First-principles data

Formula & Space group & Theory & B$_{0}$ [GPa] \\
\hline
Ca4MgTe5 & Immm & DFT-PBEsol & 42 \\
MgZn$_{2}$BaSi$_{2}$O$_{8}$ & P$\bar{3}$, trigonal & CAM-B3LYP & 125 \\
Ag$_{2}$Au$_{4}$YLa$_{5}$ & I4mm, tetragonal & MACE-MPA-0 (machine-learned potential) & 59 \\
ordered Hf$_{1.5}$Ti$_{0.5}$BiP & P3m1, trigonal & PET-OMAD-S (machine-learned potential) & 115 \\
Ga$_{2}$AgLiS$_{4}$ & I$\bar{4}$2m, tetragonal & DFT-PBEsol & 59 \\
HfZrTa2Ge2 & I4mm & DFT-HSE06 & 166 \\
SnAg$_{2}$CdTe$_{4}$ & I$\bar{4}$2m, tetragonal & MACE-MPA-0 (machine-learned potential) & 33 \\
AlCuNiTi & F$\bar{4}$3m, cubic & vdW-DF-C09 & 174 \\